DFT results

Ru<sub>2</sub>MnNb [P4/mmm, #123] by r2SCAN -> V<sub>zz</sub> at the Nb nucleus 1.52 ×10²¹ V/m², EFG asymmetry parameter η at the Nb site 0.10, magnitude of the Nb quadrupole coupling constant 11.7 MHz, highest Nb NQR frequency 1.95 MHz, V<sub>zz</sub> at the Mn nucleus 1.01 ×10²¹ V/m², EFG asymmetry parameter η at the Mn site 0.08
LiTl3Zr2S6 [C2/m] by r2SCAN -> V<sub>zz</sub> at the Li nucleus -0.022 ×10²¹ V/m², EFG asymmetry parameter η at the Li site 0.27, magnitude of the Li quadrupole coupling constant 0.021 MHz, highest Li NQR frequency 0.011 MHz, V<sub>zz</sub> at the Zr nucleus -0.30 ×10²¹ V/m², EFG asymmetry parameter η at the Zr site 0.59